| Compound | Case | Functional | Remark | Result |
|---|---|---|---|---|
| methylated amorphous SiO₂ as a model for SiOCH, with 2.8 Si–CH₃ nm⁻² and 1.4 OH nm⁻² | reaction CH3O3S* + H* → MeSO3H at a full inhibitor layer of methanesulfonic acid (bound by MeSO3H + OH* → CH3SO3* + H2O; 0.7 per nm²), simulation cell cross-section 1.45 nm² | r2SCAN+rVV10 | one patch of a glass that a learned potential made; the saddle may be that of another motion; the slab may have a lower form | net Bader charge of the reacting Si atom at the TS 3.34 e; net Bader charge of the reacting H atom at the TS 0.61 e |
| NH₂/NH-terminated amorphous Si₃N₄ (4.3 NH₂/nm², 4.3 NH/nm²) | reaction [C2H3O2]* + Hf(MeCp)2Me(OMe) → Me* + [C2H3O2]Hf(MeCp)2(OMe) (Hf(MeCp)2Me(OMe) = methoxo(methyl)bis(methylcyclopentadienyl)hafnium) at a full inhibitor layer of acetic acid (bound by AcOH + NH2* → C2H3O2* + NH3; 4.3 per nm²), less one molecule per cell,, simulation cell cross-section 1.16 nm² | r2SCAN+rVV10 | an unconfirmed saddle; one patch of a glass that a learned potential made; the slab has a lower form | net Bader charge of the reacting Si atom at the TS 3.07 e; net Bader charge of the reacting O atom at the TS -1.41 e; net Bader charge of the reacting Hf atom at the TS 2.35 e; net Bader charge of the reacting C atom at the TS -0.59 e |